Calculations on the (11-20) surface of rhombohedral GeTe (4.2 Å film) with r2SCAN meta-GGA yield a surface energy of 0.22 J/m².

With MACE-MPA-0 (machine-learned potential), we obtain for the (110) surface of tetragonal CrTaO4 in I4_1md, No. 109 (4.6 Å film) a surface energy of 1.20 J/m².